MACE-MPA-0 (machine-learned potential) run on ordered Zn0.25Cd0.75Ge0.5Si0.5O3 [P1, #1] finished: enthalpy of formation = -1.76 eV per atom